Computed values

Task: estimate the r2SCAN + spin-orbit coupling result for holes in monoclinic GeMgNa<sub>2</sub>O<sub>4</sub> [Pc, no. 7] (remark: The holes are so heavy that they may hop rather than move in bands, which the calculation assumes).
Answer: Seebeck coefficient S at T = 900 K and doping concentration 1e+18 cm⁻³ 886 μV K⁻¹, Seebeck coefficient S at T = 900 K and doping concentration 1e+19 cm⁻³ 688 μV K⁻¹, Seebeck coefficient S at T = 900 K and doping concentration 1e+20 cm⁻³ 489 μV K⁻¹ and Seebeck coefficient S at T = 900 K and doping concentration 1e+21 cm⁻³ 292 μV K⁻¹

Q: What does r2SCAN + spin-orbit coupling give for orthorhombic Ag<sub>2</sub>HgSe<sub>2</sub>SnTe<sub>2</sub> [Fmm2, no. 42] (remark: The undoped crystal's own electrons and holes change the coefficient by 10 μV/K or more up to 10¹⁹ per cm³ at 300 K, up to 10²⁰ at 600 K and up to 10²⁰ at 900 K, and the second set's often at heavier doping and lower temperature too. Those values, of which some even have their sign reversed, hang on the overlap, and on giving electrons and holes the same relaxation time. r2SCAN can close a real gap. HSE06 gives these bands a gap of 0.12 eV)?
A: The intrinsic a-axis thermopower at room temperature is 30 μV K⁻¹, the intrinsic a-axis thermopower at 600 K is 29 μV K⁻¹, the intrinsic a-axis thermopower at 900 K is 30 μV K⁻¹, the undoped b-axis Seebeck coefficient at room temperature is -106 μV K⁻¹, the undoped b-axis Seebeck coefficient at 600 K is -133 μV K⁻¹ and the undoped b-axis Seebeck coefficient at 900 K is -137 μV K⁻¹.